{"formula": "Ga3AlO6", "sg": "Cm", "case": "at 4 GPa", "xc": "DFT (PBE)", "a [Å]": 12.24, "b lattice parameter [Å]": 3.036, "c-axis length [Å]": 5.788, "density [g/cc]": 5.271, "avg. NN distance rNN [Å]": 1.842}